DFT results

interstitial H in amorphous In-Zn oxide (In:Zn = 1:5) by HSE06 hybrid DFT (remark: a learned potential made the glass; the activation energy is too high, to judge by measurements) → standard deviation over samples of the long-range migration barrier from the deepest site (charge +1) 0.12 eV
single-layer SnS sheet with the SnS-type lattice, εxx = εyy = +4%, geometry optimized from a polar structure by r2SCAN meta-GGA (remark: not checked against measurements) → calculated band gap 2.14 eV
BH₃(ads) → BH₂(ads) + H(ads) on Mo(110) at an O precoverage of 10.7 nm⁻², simulation cell of 1.12 nm² in the surface plane by harmonic transition-state theory on rev-vdW-DF2 (remark: this method missed its lab check on clean surfaces' barriers; the layer rearranges into a higher form than its reference, and a lower one may exist; the layer rearranges into a lower form than its reference; the layer has a lower arrangement that the search missed; the barrier may be far too high, as the path may not begin at the reactant's lowest pose; the barrier may be too low, as DFT didn't follow the whole path) → log10 of the backward rate constant in s⁻¹ (300 °C, per site at unit coverages) 3.2
aqueous [SnCl3(H2O)3]⁺, octahedral, singlet by ωB97M-V/SMD//B3LYP-D4 with 12 explicit outer waters → total intrinsic atomic orbital charge on the outer waters 0.64 e
Sc-doped wurtzite AlN with Sc on 41.7% of cation sites, confined to alternate (0001) planes, monodomain state, Al₂₈Sc₂₀N₄₈ cell at its equilibrium lattice parameters by HSE06 hybrid DFT → piezoelectric constant e33 1.99 C/m², piezoelectric constant e31 -0.59 C/m², piezoelectric constant e15 -0.29 C/m², piezoelectric constant e31,f of a clamped film -1.81 C/m²
OH-terminated α-cristobalite SiO₂(101) bearing 4.9 single Si–OH groups per square nanometer, Sc atom (bonded to 11 C, and to O of the surface) of intact adsorbed ScCp3, θ = 0.61 nm⁻² by r2SCAN on r2SCAN+rVV10 geometries (remark: partly dissociated, with a bond stretched by over 18%) → Bader charge of Sc (ground state) 1.80 e, Bader charge of Sc (with the core hole, counting its charge) 1.64 e, adsorbate's gain of Bader electrons with the core hole (which overstates the charge transfer) 0.09
gas-phase reaction GeMe3(iPr) → GeHMe3 + propene by transition-state theory on ωB97M(2)//PBE0-D3(BJ) (remark: not checked against measurements) → log10 of the high-pressure rate constant in s⁻¹ (200 °C) -31.4, log10 of the high-pressure rate constant in s⁻¹ (300 °C) -23.6, log10 of the high-pressure rate constant in s⁻¹ (400 °C) -18.0
amorphous HfO2 with 6.7 OH per nm², reaction O-H* + butanal → O-(butanal·H)*, 1.19 nm² cell, gas at 10 Pa by transition-state theory on HSE06-D3(BJ)//r2SCAN+rVV10 (remark: r2SCAN+rVV10 missed its lab check on sticking probabilities; includes a surface proton's move; one patch of a glass that a learned potential made; other bonds change too; the product can fall back, so it assumes a further step that takes 1 s; with estimated vibrations) → log10 of the net rate per site in s⁻¹, ignoring competing reactions (150 °C) -6.0, log10 of the net rate per site in s⁻¹, ignoring competing reactions (250 °C) -7.3, log10 of the net rate per site in s⁻¹, ignoring competing reactions (350 °C) -8.3, log10 of the net rate per site in s⁻¹, ignoring competing reactions (450 °C) -9.0
clean Si(001)-2×1, strained by −1.5% in its plane, reaction Pb (adatom) + Si (top layer) → Pb (top layer) + Si (adatom) (incorporation of an adatom), 2.29 nm² cell by HSE06-D3(BJ)//r2SCAN+rVV10 (remark: not checked against measurements) → incorporation energy (negative if favourable) 0.41 eV
GaAs:Mg (F-43m, N_Mg = 3.4×10²⁰ cm⁻³, 1.56% of Ga sites), non-SOC calculation, ordered array of neutral impurities, host at its undoped r2SCAN lattice constants by r2SCAN meta-GGA (remark: the same calculation in HSE06 missed its lab check) → calculated change in the band gap (undoped host with as many holes in jellium) 0.003 eV, rise of the absorption edge (undoped host with as many holes in jellium) 0.287 eV, optical effective mass (undoped host with as many holes in jellium) 0.397 m_e, unscreened plasma energy (undoped host with as many holes in jellium) 1.09 eV
Ti_In + H near the a-Al₂O₃/bixbyite-In₂O₃(001) interface, located in bixbyite-type In₂O₃ at a distance of 3.7 Å from interface 1 by HSE06 hybrid DFT (remark: one site in one model; not checked against measurements) → binding energy (positive if bound) relative to interstitial H 7.3 Å into the bixbyite In2O3 (Fermi level at the VBM of bixbyite In2O3) -0.41 eV, binding energy (positive if bound) relative to interstitial H 7.3 Å into the bixbyite In2O3 (Fermi level at mid-gap of bixbyite In2O3) -0.41 eV, binding energy (positive if bound) relative to interstitial H 7.3 Å into the bixbyite In2O3 (Fermi level at the CBM of bixbyite In2O3) -0.41 eV
gaseous Ir(cod), name: (1,5-cyclooctadiene)iridium by binary-encounter-Bethe (BEB) theory on Hartree-Fock orbitals with an ωB97M-V threshold (remark: not checked against measurements; Hartree-Fock's electronic state may differ from DFT's) → peak total electron-impact ionization cross section 26.8 Å², electron energy at the peak of the ionization cross section 72 eV